1. SiClF(ads) → SiCl(ads) + F(ads) on tetragonal MoSi<sub>2</sub>(110) (Mo/Si termination): rev-vdW-DF2 F-Si bond length in the transition state (breaking bond) 2.33 Å, absolute value of the transition-state imaginary frequency, frozen slab 204 cm-1, net charge on the adsorbate at the saddle point (Bader partitioning) -0.84 e, zero-point energy correction to the forward activation energy -0.03 eV